RbAgSiF₆ in P312, No. 149, Siᵢ×, 27-atom cell
functional: r2SCAN
maximum atomic displacement in the host lattice: 0.546 Å

Sr2AsCl in R-3m, neutral As interstitial, 28-atom cell
functional: r2SCAN
maximum atomic displacement in the host lattice: 0.661 Å